Calculated properties

Compound; Symmetry; Case; Theory; Remark; Result
CuCo2S4; Fd-3m; (100) surface, ending in half a plane of Cu over 2 S; r2SCAN; -; WF 5.4 eV
cubic NpH2 (100) surface; Fm-3m; top layer half a plane of H, then Np; r2SCAN; -; γ_surf 1.7 J m⁻²
anatase (TiO2); -; Y-N pair (Y_Ti–N_O); r2SCAN; "N_O–Y_Ti(+6) may not be converged; the host may rearrange around N_O–Y_Ti(+6); the host may rearrange around N_O(+7); N_O(+7) may not be converged"; complex binding energy (> 0 is attractive) for N_O^{7+} + Y_Ti^{-} -> (N_O–Y_Ti)^{6+} 0.23 eV
orthorhombic Ca4AsNTe; Cmcm; neutral As vacancy, As-rich; r2SCAN+rVV10; -; energy of formation 4.2 eV